DFT results

- intermetallic Ir2Rh (001) in Immm, no. 71, 16.2 Å film: HISS near-Fermi-level density of states (DOS, window half-width ≈ 0.2 eV) 0.781 states/eV per atom
- Ag3Sn in P63/mmc, (0001) surface, 9.5 Å film: WC near-Fermi-level density of states (DOS, window half-width ≈ 0.2 eV) 0.290 states/eV per atom
- Ba2CuPoO6 in Fm-3m, no. 225: MS-B86bl near-Fermi-level density of states (DOS, window half-width ≈ 0.4 eV) 0.247 states/eV per atom
- intermetallic VIrAl2 (110) in Fm-3m, no. 225, 4.3 Å film: HLE17 near-Fermi-level density of states (DOS, window half-width ≈ 0.2 eV) 0.971 states/eV per atom, spin polarisation in the vicinity of the Fermi level 29.86 %, maximum site-projected spin moment 2.730 Bohr magnetons
- L12 Pt3Sn (111), 9.3 Å film: r2SCAN+SOC E_surf 1.38 J m⁻²
- Na2ScSbSe2S2 in P2/m, no. 10: PBEsol B0 46 GPa
- cesium lithium antimonide (Cs2LiSb) in Cmcm, no. 63, substitutional Se impurity at the Sb site (Se_Sb), 1 in 8: r2SCAN lattice parameter a 11.69 angstrom, cell length b 8.817 angstrom, lattice constant c 6.700 angstrom, average distance from the dopant site to its 2 nearest neighbors 2.491 angstrom, change in average atomic volume -1.817 %
- wurtzite cadmium(II) telluride in P6_3mc, no. 186, substitutional Mn impurity at the Cd site (Mn_Cd), 1 in 18: SevenNet-0 (machine-learned potential) energy of substitution 0.71 eV
- BiTeO4 in Cc, no. 9, neutral antisite Te on the Bi sublattice (Te_Bi) (8-fold site), 24-atom cell: HSE06 calculated largest energy gap near the Fermi level 1.971 eV, calculated HOMO-LUMO gap 0.000 eV
- YBO2Se (100) in Cmc2_1, no. 36, 5.6 Å film: vdW-DF IP 5.24 eV
- intermetallic Ti6FeCo3Zn2 in I4mm, no. 107: r2SCAN (remark: doubtful: the cell and its end members may not have kept one structure) mixing energy relative to Ti3Fe2Zn and Ti3Co2Zn in the P4/mmm structure -83.51 meV atom⁻¹
- NiCuC4N4, neutral missing C atom (v_C) in a sheet, 20-atom cell: optB88-vdW cell spin magnetic moment 2 Bohr magnetons, maximum site-projected spin moment 0.609 Bohr magnetons
- intermetallic TiNb3Co8 in P3m1, no. 156, substitutional Ta impurity at the Nb site (Ta_Nb) (next to 12 Co and 4 Nb), 1 in 9: r2SCAN+rVV10 (remark: doubtful) near-Fermi-level density of states (DOS, window half-width ≈ 0.4 eV) 1.211 states/eV per atom, spin polarisation in the vicinity of the Fermi level -20.60 %, cell spin magnetic moment 36.09 Bohr magnetons, maximum site-projected spin moment 1.777 Bohr magnetons
- beta-PbO2 in P42/mnm, Mg substituting for Pb, 25% Mg: HSE06 (remark: doubtful: the cell isn't fully relaxed) calculated HOMO-LUMO gap 0.000 eV, cell spin magnetic moment 2 Bohr magnetons, maximum site-projected spin moment 0.457 Bohr magnetons
- intermetallic Nb2MoGa2 in P4/mbm, no. 127, neutral H interstitial defect (H_i), 30-atom cell, from the pure elements: r2SCAN-L (remark: doubtful: it includes the strain energy of another functional's geometry) ΔEf -0.36 eV
- intermetallic Zr6PdIn in Pm-3, no. 200, neutral antisite Zr on the In sublattice (Zr_In), 32-atom cell: MS-PBEl near-Fermi-level density of states (DOS, window half-width ≈ 0.4 eV) 1.150 states/eV per atom